Simulation summary

Sc2PdAl8 in P4/mmm, #123, neutral Sc monovacancy, Sc-rich
functional: DFT (r2SCAN)
formation energy: 2.3 eV

LiCaN in P4_2/mmc, #131
functional: hybrid DFT (HSE06)
theoretical band gap: 2.1 eV